Calculated properties

1. a free-standing (101) film of 8 cation layers cut from polar orthorhombic (Pca21) ZrO2, polar axis c, at -1.5% biaxial strain, with 1 × (OH⁻ added on the positive face and H⁺ added on the negative face) per 36 Å² cell: HSE06 on r2SCAN+rVV10 geometries (remark: not checked against measurements; sensitive to the arrangement of H) vacuum level difference between the polar faces (positive minus negative) 0.03 eV
2. C–H scission step C5H5(a) → cyclo[CCHCHCHCH](a) + H(a) on the NiAl(110) slab with Al/Ni termination: r2SCAN+rVV10//rev-vdW-DF2 (remark: not checked against measurements) energy change of the surface reaction, each species adsorbed on its own 0.31 eV
3. amorphous Si3N4 with 4.3 NH2 and 4.3 NH per nm², reaction [C6H4N3]* + HfCl4 → Cl* + [C6H4N3]HfCl3 at a full inhibitor layer of benzotriazole (bound by benzotriazole + NH2* → C6H4N3* + NH3; 3.4 per nm²), less one molecule per cell,, 1.16 nm² cell: r2SCAN+rVV10 (remark: not checked against measurements; its edge-sharing tetrahedra may be unusually reactive; one patch of a glass that a learned potential made; the slab has a lower form) ΔE_rxn (separated reactants → adsorbed products) -0.89 eV, overall energy change of reaction from isolated reactants to isolated products 0.25 eV
4. low-density a-InGaZnO4 model with ρ = 5.53 g·cm⁻³, 96 O atoms, pristine, quenched model 6: HSE06 on r2SCAN geometries (remark: such values missed their lab check; a learned potential made the glass) absolute oxygen-17 quadrupolar coupling C_Q averaged over all oxygen atoms 4.18 MHz, average absolute ¹⁷O NQCC (C_Q) across the 56 sites bonded to 3 metal cations 5.16 MHz, average absolute ¹⁷O NQCC (C_Q) across the 39 sites bonded to 4 metal cations 2.75 MHz
5. BaIrIn4 (space group Pmma), relaxed using the r2SCAN functional, b the shortest axis and a the longest: LAK product of bulk resistivity and electron mean free path for current along a, with constant mean free path 30.6 ×10⁻¹⁶ Ω m², ρλ along the b axis at constant λ 20.8 ×10⁻¹⁶ Ω m², product of bulk resistivity and electron mean free path for current along c, with constant mean free path 39.4 ×10⁻¹⁶ Ω m², ρλ product (constant mean free path, from the direction-averaged conductivity) 28.2 ×10⁻¹⁶ Ω m²
6. AlEt3 adsorbed on dried amorphous SiO2, with strained, exposed Si and 1.4 free OH per nm², coverage 0.69 per nm², intact: r2SCAN+rVV10 (remark: this method missed its lab check; one small patch, and a learned potential made the glass; counts from the monomer, though the vapour can be largely dimers; the surface is metastable, as it has a lower form; at best metastable, as a reacted form is lower in r2SCAN+rVV10) adsorption energy, defined as E(adsorbate/surface) − E(surface) − E(free adsorbate) -1.21 eV
7. the aqueous cleavage of the Si-O bond of Si(OSiH3)3-OH (a cluster model of SiO2) by HCl, 3 further explicit waters, etchant at 1 mol/L, its parts already together, an alternative to the lowest path found, associative path: r2SCAN-D4/SMD//B3LYP-D4 (remark: this method missed its lab check) Gibbs free energy barrier at 25 °C (largest rise from the reactants or any preceding minimum) 89.8 kJ mol⁻¹
8. gas-phase dissociative electron attachment e⁻ + TaCl4(NEtMe) → TaCl3(NEtMe)⁻ + Cl: B2GP-PLYP-D3(BJ)//ωB97X-D3(BJ) (remark: not checked against measurements; a ground state's spin is unsure) thermodynamic threshold (T = 0 K) 2.92 eV